DFT results

Crystal	Case	Functional	Lowest Hirshfeld spin population on one ethyl ligand	Highest Hirshfeld spin population on one ethyl ligand
gaseous Nb(O)Et3⁻	doublet, anion of: triethyloxoniobium	ωB97X-D3(BJ)	0.05	0.07